Calculated properties

Crystal  Space group  Functional  Wavenumber of the lowest-lying q = 0 optical phonon at the HSE06 level (negative for an unstable mode) [1/cm]  Highest Γ-point phonon frequency without LO-TO splitting (HSE06) [1/cm]  Lowest phonon frequency at cell-doubling wavevectors (HSE06, negative if imaginary) [1/cm]  HSE06 most negative phonon frequency (0 if no imaginary modes) [1/cm]  Maximum phonon frequency (HSE06) [1/cm]  Average vibrational frequency calculated with the HSE06 hybrid functional [1/cm]
Ba2GaNbO6  Fm-3m  harmonic phonons in HSE06 (as a correction to r2SCAN's)  129  789  91  0  789  310